| Compound | Space group | System | Theory | Remark | Result |
|---|---|---|---|---|---|
| TiMoAl4 | #74 | (110) slab, 8.2 Å thick film | HSE12 | doubtful: it includes the strain energy of another functional's geometry | surface energy 1.98 J m-2 |
| Sr2MnGe2OS6 | P-421m | P substituting for O, 1 in 4 | r²SCAN+rVV10 | not the ground state | maximum spin magnetic moment on a single atom 4.315 μ_B |